PdKCsCl4 in Pmmm, No. 47, (001) biaxial strain, ε = +1.5% by DFT-LDA => calculated Eg^dir 1.517 eV
ordered Ga0.2Al0.8P in I-4, No. 82, +1% (110) biaxial strain, out-of-plane dimension fixed by DFT (PBEsol) (remark: without LO-TO splitting) => top zone-centre optical mode 426 cm^-1
AlZn3 in R-3m, +3% biaxial strain in the (0001) plane by MS2 (remark: doubtful) => mean Fermi speed 14.27 10⁵ m/s
LaY3C8 in Immm by HSE06 hybrid DFT => density of states within about 0.4 eV of the Fermi energy 0.244 states/eV per atom, G_VRH 45.78 GPa, E_VRH 121.0 GPa, Γ-point frequency of the computational cell's topmost phonon branch 1745 cm^-1, energy relative to the composition-weighted average of YC2 and LaC2 in their I4/mmm forms 29.97 meV per atom, Poisson's ratio (Hill) 0.321
Al2SrO4 in C2, No. 5, +1.5% (010) biaxial strain, out-of-plane dimension fixed by r2SCAN meta-GGA => energy relative to the unstrained structure 3.798 meV per atom, mean biaxial stress (tension positive) 2.880 GPa
Ag2Ga2STe3 in P3m1, on the lattice of In2Ga2STe3 by HSE06+D3(BJ) => density of states within about 0.2 eV of the Fermi energy 0.403 states/eV per atom
BiHgRbBr3Cl3 in P1, No. 1 by LAK (remark: doubtful: it includes the strain energy of another functional's geometry) => E_f -1.22 eV per atom
MgRbAsBr5Cl in P1, No. 1 by DFT-LDA => E_f -1.42 eV per atom